Calculated properties

- HfTiNi4 (space group F-43m): DFT (r2SCAN) CIELAB lightness L* 85, redness (a*) 0.00, CIELAB b* 10, metric chroma C*ab 10
- Mg14CuBi (space group P-6m2): DFT (r2SCAN) CIELAB lightness L* 94, redness (a*) 0.00, CIELAB b* 0.00, metric chroma C*ab 0.00
- Ca4Au3Ge (space group I4/mmm): DFT (r2SCAN) CIELAB lightness L* 86, redness (a*) -2, CIELAB b* 23, metric chroma C*ab 23
- Ba2CuS3 (space group Immm, No. 71): r2SCAN+rVV10 CIELAB lightness L* 51, redness (a*) -1, CIELAB b* -1, metric chroma C*ab 1
- Ba2SrGe6 (space group Immm, No. 71): DFT (r2SCAN) CIELAB lightness L* 66, redness (a*) 3, CIELAB b* -5, metric chroma C*ab 5
- Ca2PtCu (space group P21/m, No. 11): DFT (r2SCAN) CIELAB lightness L* 77, redness (a*) -2, CIELAB b* 5, metric chroma C*ab 6
- La2MgNi3P4 (space group P-4m2, No. 115): DFT (r2SCAN) CIELAB lightness L* 71, redness (a*) 1, CIELAB b* -2, metric chroma C*ab 2
- Y4SbPTe2 (space group P2/m): r2SCAN+rVV10 CIELAB lightness L* 60, redness (a*) -2, CIELAB b* -3, metric chroma C*ab 4
- Zr5Bi3P (space group P63/mcm): DFT (r2SCAN) CIELAB lightness L* 78, redness (a*) -1, CIELAB b* 4, metric chroma C*ab 4
- Ni2Bi3Te (space group C2/m, No. 12): DFT (r2SCAN) CIELAB lightness L* 80, redness (a*) 0.00, CIELAB b* 2, metric chroma C*ab 2
- Sr4Ag3Al (space group Pmm2, No. 25): DFT (r2SCAN) CIELAB lightness L* 83, redness (a*) -4, CIELAB b* 8, metric chroma C*ab 9
- ScHfZn2 (space group P4/mmm): DFT (r2SCAN) CIELAB lightness L* 77, redness (a*) -1, CIELAB b* 2, metric chroma C*ab 3